Calculated properties

* Tl3HoSb2Se6 [C2/m]: r2SCAN+rVV10 field gradient Vzz (Sb) -1.75 ×10²¹ V/m², field gradient's asymmetry (Sb) 0.07, quadrupole coupling size (Sb) 23.0 MHz, highest NQR line (Sb) 6.91 MHz
* Rh3PtSn4 [Pm]: r2SCAN resistivity times mean free path along worst axis 33.6 ×10⁻¹⁶ Ω m²
* C12H12Cl4N10Zn [P-1]: r2SCAN+rVV10 formation energy -0.1 eV per atom
* Na4PuMo4O16 [I4_1/a]: r2SCAN+U magnetic moment 0.2 μB per atom
* YWB4 [Pbam]: r2SCAN electron effective mass 0.52 electron masses
* Li4NiFeO6 [C2]: HSE06 computed least direct gap 2.72 eV
* Sc6MnSb2 [P-62m]: r2SCAN states at the Fermi level 0.47 per eV per atom
* Sr2MgPd4Ga3 [P-4m2]: r2SCAN mean Bader charge (Sr) 1.40 e, mean Bader charge (Mg) 1.47 e, mean Bader charge (Pd) -1.14 e, mean Bader charge (Ga) 0.09 e
* SrTiH5 [Pnma]: r2SCAN electron effective mass 6.50 electron masses
* Ag2AlS3 [Imm2]: r2SCAN nearest neighbours (Al–S) 2.24 Å, nearest neighbours (Ag–S) 2.46 Å
* Tc3P [I-42m]: r2SCAN mean Bader basin volume (Tc) 13.8 Å³, mean Bader basin volume (P) 12.9 Å³
* C8H5CoKO5 [C2/c]: HSE06 computed least direct gap 3.34 eV
* Ni6Cu5Sn [Cmmm]: r2SCAN computed band gap 0.0 eV
* RhPdCuAl [F-43m]: r2SCAN mean Bader basin volume (Rh) 18.7 Å³, mean Bader basin volume (Pd) 17.7 Å³, mean Bader basin volume (Cu) 10.6 Å³, mean Bader basin volume (Al) 5.8 Å³
* Sc4Rh2Au [R-3m]: r2SCAN interband ε2 (0.5 eV) 41, interband ε2 (0.75 eV) 33, interband ε2 (1 eV) 36, interband ε2 (1.25 eV) 27, interband ε2 (1.5 eV) 22, interband ε2 (2 eV) 15
* Ag4Sb3Se8 [R-3m]: r2SCAN+rVV10 computed band gap with spin-orbit coupling 0.00 eV